DFT results

With HSE06, we obtain for ordered CoPSe0.75S0.25 (R3) an E_mix (ref. CoPSe and CoPS, both P213) of 10.74 meV atom⁻¹.